Simulation summary

AK13 predicts that Na2ZnSiTe4 (I-4) has a theoretical energy band gap of 2.56 eV.
GGA-PBEsol predicts that Mg3O2Se (Cc) has a theoretical energy band gap of 1.73 eV.